Calculations on orthorhombic Pd6In3Ti2Ga (Cmmm) with r2SCAN meta-GGA yield a volume of 16.4 A^3/atom.
With SOGGA, we obtain for cubic Ir7In (Fm-3m) (remark: doubtful) a N(E) within ~0.2 eV of E_F of 0.769 states/eV per atom.
With PET-OMAD-S (machine-learned potential), we obtain for SrMg4AsP7 (P1) a polycrystalline transverse sound velocity of 3.549 km s⁻¹ and an elastic Debye temperature θ_D of 433.4 K.
Calculations on hexagonal LiTaSe2 (P-6m2) with DFT (PBEsol) yield a harmonic average of the effective mass of holes over crystal directions of 0.896 mₑ.
With DFT (PBEsol), we obtain for tetragonal Y2ZrP3 (I4/mmm) (+1% biaxial strain in the (001) plane, other dimensions held) a lowest optical phonon frequency at Γ (imaginary shown as negative) of 103.2 cm-1.
Calculations on tetragonal Ba2IrZnN (P4/mmm) with HSE06 hybrid DFT yield a N(E) within ~0.2 eV of E_F of 0.423 states/eV per atom.
Calculations on monoclinic HfTaGe4 (C2/m) with HISS yield a N(E) within ~0.2 eV of E_F of 0.315 states/eV per atom.
With N12, we obtain for tetragonal ZnInGaSe4 (I-4) a harmonic average of the effective mass of holes over crystal directions of 0.291 mₑ, a Voigt–Reuss–Hill shear modulus of 22.32 GPa, a Hill Young's modulus E_H of 55.77 GPa, an ω_max(Γ) of the simulation cell of 256.4 cm-1, a mixing energy relative to ZnIn2Se4 and ZnGa2Se4 in the I-42m structure of -1.180 meV/atom and a polycrystalline Poisson's ratio ν (Hill average) of 0.250.
Calculations on orthorhombic Hg4S3Se (Pmn2_1) with r2SCAN meta-GGA yield an incompressibility of 56 GPa.
With DFT-LDA, we obtain for monoclinic SrCu2Ga (C2/m) a formation energy from the elements of -0.26 eV atom⁻¹.
With optB88-vdW, we obtain for Zr5Mo (C2/m) a N(E) within ~0.2 eV of E_F of 1.338 states/eV per atom.
With MS0, we obtain for SrAg2GeS3Se (P1) a harmonic average of the effective mass of holes over crystal directions of 0.401 mₑ.
Calculations on tetragonal Ta5Rh (P4/mmm) (+1% biaxial strain in the (001) plane) with DFT (PBEsol) yield a lowest optical phonon frequency at Γ (imaginary shown as negative) of 71.06 cm-1.
With r2SCAN meta-GGA, we obtain for tetragonal NbRh3Ga2 (P4/mmm) a lowest optical phonon frequency at Γ (imaginary shown as negative) of 96.34 cm-1.
With r2SCAN meta-GGA, we obtain for tetragonal Sc2ZrIn (P4/mmm) a cell parameter a of 3.347 Å, a lattice parameter c of 8.260 Å, a ρ of 5.310 g cm⁻³, a mean nearest-neighbour distance of 3.121 Å and an average bond length from Zr to its 12 closest atoms of 3.238 Å.
With WC, we obtain for trigonal Ta2NbW3C3 (P3m1) a N(E) within ~0.2 eV of E_F of 0.334 states/eV per atom.